Simulation summary

crystal & space group & case & theory & bulk modulus [GPa] & observed \\
\hline
In5GaP6 & Pm & - & PET-OMat-S+D3(BJ) (machine-learned potential) & 67 & - \\
GaP & - & - & MACE-MPA-0 (machine-learned potential) & 80 & bulk modulus = 88 GPa (293 K) \\
ordered Na$_{0.75}$Li$_{0.25}$Br & P$\bar{4}$3m & - & PET-OMAD-S (machine-learned potential) & 15 & - \\
ordered HgSe$_{0.5}$Te$_{0.5}$ & P$\bar{4}$m2 & - & DFT (PBEsol) & 46 & - \\
In2SeS & P-6m2 & - & vdW-DF-C09 & 35 & - \\
TaTeF$_{2}$ & P4/mmm & - & SevenNet-l3i5 (machine-learned potential) & 87 & - \\
Hf2TiNb2N5 & I4mm & - & PET-OMAD-S (machine-learned potential) & 274 & - \\
MgTe & Fm$\bar{3}$m & started as P3121 & DFT-LDA & 53 & - \\
cubic perovskite PbSnO3 & Pm-3m & - & LAK & 170 & - \\
ZnSr$_{2}$H$_{6}$ & I4/mmm & - & PET-MAD-S 1.6 (machine-learned potential) & 41 & - \\
HfSiN2O & Cm & - & SevenNet-0 (machine-learned potential) & 105 & - \\
ordered Si$_{0.5}$Sn$_{0.5}$ & R$\bar{3}$m & - & GFN1-xTB (tight binding) & 53 & - \\
CuCo & R$\bar{3}$m & - & PET-OMat-S (machine-learned potential) & 169 & - \\
Co$_{2}$IrAg & P4/mmm & - & PET-OMat-S (machine-learned potential) & 175 & - \\
Ga$_{6}$SbAs$_{5}$ & P3m1 & - & MACE-MPA-0+D3(BJ) (machine-learned potential) & 70 & - \\
NiPd$_{2}$PtSi$_{4}$ & Pm & - & PET-OMat-S (machine-learned potential) & 155 & - \\